Compound  Symmetry  System  Functional  Work function [eV]
Li2NiO2  -  (0001) thin film, about 10 Å thick, with Na for the outermost Li  r2SCAN  2.82
RuPdGa2  Fm-3m  (110) surface, 4.3 Å film  r2SCAN  4.66